DFT-PBE run on Re2B2P (space group P63/mmc) finished: density = 12.70 g cm⁻³, E_hull (compound itself excluded from the hull) = 106 meV per atom, cohesive energy per atom = 6.63 eV/atom, total density of states (TDOS) at EF = 0.27 per eV per atom